[DFT-PBEsol] As₃BaMn₃ (space group P6₃/m), (0001)-oriented surface, 4.1 Å film: net magnetization = 0.0 μB/atom
[DFT (LDA)] rock-salt InSb (space group Fm-3m): calculated VBM–CBM gap = 0.0 eV [measured: InSb (zincblende, F-43m): band gap 0.18 eV (298 K)]